According to GGA-PBEsol, Ta randomly substituted for Ir in cubic Ir (Fm-3m, #225) (2.9 per 100 lattice sites) has a r.m.s. atomic displacement √⟨u²⟩ relative to the lattice sites of 0.02 Å and a max. principal strain vs. ideal crystal of equal volume, any cell, ±2 % points of 0.1 %.

At the r²SCAN level, a Ga atom (bonded to 4 O; to 5 O without the defect; 2.16 Å from the defect) at an O vacancy (charge 0; the missing O was bonded to 2 In and 1 Ga; nearest metals In at 1.5 Å, In at 1.8 Å, Ga at 2.2 Å, In at 3.6 Å and Ga at 3.7 Å) in amorphous In-Ga-Zn oxide (In:Ga:Zn = 3:2:1) (remark: such values missed their lab check; a learned potential made the glass; the structure isn't a minimum in HSE06) shows a gallium-71 quadrupolar coupling C_Q of 19.2 MHz and an asymmetry η_Q of the quadrupole coupling tensor of 0.46.

According to LAK on r2SCAN geometries, an O atom (of a hydroxyl; neighbours Zn at 1.93 Å (which has 4 O), In at 2.06 Å (5 O); H at 0.972 Å; 0.97 Å from the defect) at interstitial H (charge -1; as a hydroxyl; nearest metals In at 2.5 Å, Zn at 2.7 Å, Zn at 2.7 Å, In at 3.6 Å and Ga at 3.6 Å) in InGaZnO4 (amorphous, low density, 4.75 g/cm³) (remark: such values missed their lab check; a learned potential made the glass; metals trap two of the electrons, and in HSE06 such forms are almost never as stable as charge +1) has a ¹⁷O C_Q of -6.85 MHz and an asymmetry η_Q of the quadrupole coupling tensor of 0.47.

According to HSE06 on r2SCAN geometries, substitutional Sn on the Ga site at the As-core 30° Shockley partial in cubic GaAs (F-43m, #216) (Burgers vector 1/6⟨112⟩, line along ⟨110⟩, glide plane (111), core structure: glide set, with its core atoms paired along the line, one defect per 16.0 Å of line) (remark: not checked against measurements; includes the potential of a charged line, which depends on the cell) has a Fermi level above the bulk VBM at which the defect at the core changes between charge states +1 and -1 of 0.66 eV.

At the HSE level, In_Hf point defect close to the interface of amorphous HfO2 on amorphous InGaZn4O7 (2.0 Å into the amorphous HfO2 from interface 2, at a site bonded to 8 O) (remark: one site in one model; this method missed its lab check) shows a Fermi contact coupling of 17O at the atom carrying the most spin, charge state 0 of -45.7 MHz.

At the r²SCAN level, S on N's site in wurtzite AlN (P63mc) (net spin 0 μB at charge +1 and 1 μB at charge 0) (remark: from an extrapolated curve; such values missed their lab check) shows an energy released on relaxing charge state 0 from the equilibrium geometry of charge state +1 to its own of 1.21 eV and a Huang-Rhys parameter for charge state 0, from the relaxed geometry of charge state +1 of 21.

At the RPBE//r2SCAN+rVV10 level, the reaction GaMe3 → GaMe2* + Me* (dissociative adsorption) on bare α-quartz SiO2(0001), closed by siloxane bridges (1.44 nm² cell) (remark: r2SCAN+rVV10 missed its lab check on barriers; may be largely strain) shows an energy barrier relative to the adsorbed reactants of 3.54 eV, an E(TS) − E(separated reactants) of 3.82 eV and an overall energy barrier (largest rise from any state to a subsequent one) of 3.82 eV.

According to PBEsol on HSE06 geometries, Rh in an interstitial position (Rh_i) in diamond cubic Si (Fd-3m, #227) (charge +1, spin 1, about Td symmetry, nucleus: Si with 4 Si at 2.36 to 2.40 Å and 1 Rh at 2.75 Å, 2.75 Å from the atom with the most spin, mean of 6 alike) (remark: not a gapped ground state in this method; rough, as it's sensitive to the k-mesh; the isotropic part lacks core polarization) has an isotropic hyperfine interaction with the ²⁹Si nucleus of -2.00 MHz and a ²⁹Si anisotropic HFCC A_aniso (A∥ = A_iso + 2A_aniso) of -1.39 MHz.

According to TASK on r2SCAN geometries, 4H-SiC (space group P6₃mc) in which Ti replaces 2.78% of the C atoms (1.3×10²¹ cm⁻³) (periodic array of neutral dopants, site beside 4 Si (quasi-cubic), at the undoped r2SCAN lattice, site symmetry m, no spin-orbit coupling) (remark: not checked against measurements) has a center of gravity of the titanium d level in the conduction band referenced to the valence band maximum of 3.44 eV, a minimum energy E_min of the Ti d-derived band in the CB (vs. VBM) of 3.06 eV, a high-energy edge of the titanium d level in the conduction band, measured from the top of the valence band of 4.71 eV, an occupancy of the Ti d level in the conduction band of 0.0 % and a Ti character of the Ti d level in the conduction band of 47 %.

At the harmonic transition-state theory on optB88-vdW//rev-vdW-DF2 level, the surface reaction CH3CHC_ads → CH2CHC_ads + H_ads on single-crystal Pt(111) (remark: the same calculation in rev-vdW-DF2 missed its lab check on barriers) shows a 200 °C forward rate constant, log10(k/s⁻¹) of 4.3, a 300 °C forward rate constant, log10(k/s⁻¹) of 5.8, a 400 °C forward rate constant, log10(k/s⁻¹) of 6.9 and a log10(k_rev/s⁻¹) at 300 °C, per site at unit coverages of 7.4.

At the r2SCAN+rVV10 level, the reaction Ge-O + HCl → Ge-Cl + H-O of one molecule with one Ge-O bond in GeO2 (amorphous) (at one 1.75 Å bond picked for a low transition state, with the attacked Ge bonded to 4 O, and the leaving O to 2 Ge at an angle of 119° to the bond, before the molecule comes) (remark: a learned potential made the glass) shows a Bader charge on Ge at the site of attack of 2.51 e and an atoms-in-molecules (AIM) net charge of the leaving oxygen of -1.24 e.

According to RPBE//r2SCAN+rVV10, the removal of one surface atom as SiI3(g) on 4H-SiC(0001)–H (one H per topmost Si) after I substitution at 9.2 sites per nm² (0.98 nm² cell) (remark: not checked against measurements; a rebuilt layer, which a real surface needn't reach; an upper bound; on the hexagonally stacked one of this polytype's two terraces) has a minimum removal energy over the sites sampled, any ligands coming from the surface of -0.15 eV.

According to harmonic transition-state theory on RPBE//rev-vdW-DF2, the reaction SiH3CH3* → CH3* + SiH3* on Si-terminated C54-TiSi2(111) precovered with 10.3 Cl per nm² (1.36 nm² cell) (remark: the layer has a lower arrangement that the search missed; the barrier may be too high, as the path starts above the reactants' lowest state; the surface itself rearranges; counts from the reactant's rearranged layer; the top may be too high, as its layer is in a higher form than the reactant's; may include a further rebuilding of the surface) has a log10 of the reactive sticking probability at 300 °C, assuming no blocking by the layer of -41.5.

At the r2SCAN+rVV10 level, the reaction Si-Si + NH3 → Si-NH2 + H-Si of one molecule with one Si-Si bond in silicon-rich amorphous SiN:H containing 13 at.% hydrogen (modeled as Si52N56H16) (at one 2.34 Å bond picked as typical, with the attacked Si bonded to 3 N and 1 Si, and the leaving Si to 2 N and 2 Si at angles of 98°, 118° and 121° to the bond, at the transition state) (remark: the glass is a bond-switching model; other bonds change too; leaves out any barrier to the bond's final parting) shows an imaginary normal-mode frequency with the remainder of the glass matrix immobilized of 1081 cm-1, an interatomic distance between the attacked and leaving silicon atoms of 2.37 Å, a distance between the attacked Si and the N of the molecule of 1.86 Å, an internuclear distance r from the transferred H to the N of the attacking molecule of 1.45 Å and an internuclear distance r from the migrating H to the leaving-group Si of 1.90 Å.

According to r2SCAN with HSE06 band edges, Gd replacing Hf (Gd_Hf) in t-HfO2 (in the growth that favours it most, with chemical potentials relative to the elements of -8.06 eV for Gd and -9.07 eV for Hf) (remark: the guest's 4f shell is frozen; not checked against measurements) has a defect formation energy at the valence band maximum (q = +1) of 0.20 eV.

According to HSE, Ca on Ga's site next to Mg on Ga's site in wurtzite GaN (P63mc) (in its lowest form at each charge) (remark: not checked against measurements) has a (0/-1) charge transition level above the VBM at -1.5% hydrostatic volume change of 0.398 eV, a (0/-1) charge transition level above the VBM at +1.5% hydrostatic volume change of 0.410 eV, a (0/-1) charge transition level above the VBM at -2% biaxial strain in the (001) plane of 0.336 eV, a (0/-1) charge transition level above the VBM at +2% biaxial strain in the (001) plane of 0.340 eV, a (0/-1) charge transition level above the VBM at -1% strain under uniaxial stress along [100], most favorable defect orientation of 0.359 eV and a (0/-1) charge transition level above the VBM at +1% strain under uniaxial stress along [100], most favorable defect orientation of 0.383 eV.